{"formula": "interstitial hydrogen near the interface of amorphous SiO₂ on (2̄01) β-Ga₂O₃", "case": "1.6 Å into the amorphous SiO2 from interface 2, bonded to 1 O at charge +1, bonded to 1 Ga at charge -1", "xc": "HSE06 hybrid DFT", "remark": "one site in one model; one charge is only metastable; the H stays a proton, with its electrons on the stack's own atoms; not converged with the cell's size; its depth differs with its charge; this method missed its lab check", "(+1/0) charge transition level above the VBM of β-Ga₂O₃ [eV]": 5.77, "transition level below conduction band of β-Ga2O3 (+1/0) [eV]": -1.58, "(+1/0) charge transition level above the a-SiO₂ VBM [eV]": 6.18, "trap depth below the conduction band of amorphous SiO₂, +1/0 transition [eV]": 1.29}
{"formula": "N on O's site with added H near the interface of amorphous Al2O3 on β-Ga2O3(-201)", "case": "3.3 Å into the β-Ga2O3 from interface 1", "xc": "HSE06 hybrid DFT", "remark": "one site in one model; a metastable level; the passivant doesn't stay bonded at the defect; includes a wider rearrangement of the stack; an unsure charge correction; its depth differs with its charge; this method missed its lab check", "(+5/+4) charge transition level above the VBM of β-Ga₂O₃ [eV]": 1.15}